the Σ11 (441)/(-2-25)[1-10] asymmetric tilt grain boundary in bcc Ta was studied in DFT-PBEsol (remark: the same calculation in r2SCAN missed its lab check; may depend on the cell's size), where its σGB (grain boundary energy) equals 1.504 J/m^2. The reaction O-SiH2I* + H2O → O-SiH2(OH)* + HI (co-reactant's ligand exchange; following O-H* + SiH2I2 → O-SiH2I* + HI; the grafted Si is bonded to one O of the surface) on OH-terminated amorphous SiO2 (4.1 OH/nm²) (1.45 nm² cell) was studied in transition-state theory on rev-vdW-DF2//r²SCAN+rVV10 (remark: r2SCAN+rVV10 missed its lab check on barriers; one patch of a glass that a learned potential made), where its lg(k/s⁻¹), adsorbed state → TS, at 300 °C equals 5.4 and its lg(k/s⁻¹), adsorbed state → TS, at 400 °C equals 6.2. the gas-phase dissociative electron attachment e⁻ + ZnEt(iBu) → Zn(iBu) + C2H5⁻ was studied in ωB97M-V//ωB97X-D3(BJ) (remark: not checked against measurements), where its 0 K thermochemical threshold energy equals 3.09 eV. Within DFT-PBEsol, Li on W's site in W (Im-3m) (remark: this method missed its lab check) is found to have an isotropic elastic dipole (positive for lattice expansion) of -6.0 eV.